Calculated properties

compound & theory & result \\
\hline
R3m InSe(0001) on I41/amd LuVO4(100) & r²SCAN+rVV10 & work of separation W_sep 0.276 J/m²; minimum distance across the interface d_min 3.10 Å; potential step due to the interface dipole 0.0332 eV \\
pyrite-type palladium diarsenide (100) grown on tetragonal tungsten disilicide (001) & r²SCAN+rVV10 & work of separation W_sep 2.04 J/m²; minimum distance across the interface d_min 2.30 Å; contact potential difference Φ(film) − Φ(substrate) 0.613 eV \\